1. beta-gallium oxide, nitrogen on the oxygen site, charge 0, spin 1/2, on the O site with 3 Ga at a mean 1.87 Å, about Cs symmetry, nucleus: Ga with 5 O at 1.95 to 2.11 Å and 1 N at 1.96 Å, 1.96 Å from the atom with the most spin: DD-PBE0 on HSE06 geometries (remark: the isotropic part lacks core polarization) isotropic ⁶⁹Ga hyperfine coupling a -111 MHz, axial ⁶⁹Ga hyperfine coupling b (A∥ = a + 2b) 2.02 MHz
2. wurtzite GaN [P63mc], interstitial F next to interstitial F, charge -1, spin 1/2, about Cs symmetry, nucleus: Ga with 4 N at 1.96 to 1.97 Å, 2.46 Å from the atom with the most spin: DD-PBE0 on HSE06 geometries (remark: the isotropic part lacks core polarization) isotropic ⁶⁹Ga hyperfine coupling a -79.0 MHz, axial ⁶⁹Ga hyperfine coupling b (A∥ = a + 2b) 2.51 MHz
3. cubic gallium arsenide, gallium-on-arsenic antisite, charge -1, spin 1/2, about C3v symmetry, nucleus: Ga with 4 Ga at 2.38 to 2.55 Å, part of the defect and with the most spin: DD-PBE0 on HSE06 geometries (remark: the isotropic part lacks core polarization) isotropic ⁶⁹Ga hyperfine coupling a -41.0 MHz, axial ⁶⁹Ga hyperfine coupling b (A∥ = a + 2b) 61.6 MHz
4. IGZO [P2/m], pair made of aluminum on the gallium site and a zinc vacancy, Ga and Zn ordered in rows, charge -1, spin 1/2, about C1 symmetry, nucleus: Ga with 5 O at 1.87 to 2.15 Å, 1.9 Å from the atom with the most spin: DD-PBE0 on HSE06 geometries (remark: this charge is never the stable one; the isotropic part lacks core polarization) isotropic ⁶⁹Ga hyperfine coupling a -95.9 MHz, axial ⁶⁹Ga hyperfine coupling b (A∥ = a + 2b) -1.08 MHz
5. zinc-blende gallium phosphide, gallium–phosphorus divacancy, charge -1, spin 1/2, about Cs symmetry, nucleus: Ga with 3 P at 2.33 to 2.34 Å, with the most spin, mean of 2 alike: r²SCAN on HSE06 geometries (remark: this charge is never the stable one; the isotropic part lacks core polarization; in a test radical the isotropic part was over 25% off the all-electron value) isotropic ⁶⁹Ga hyperfine coupling a 247 MHz, axial ⁶⁹Ga hyperfine coupling b (A∥ = a + 2b) 45.8 MHz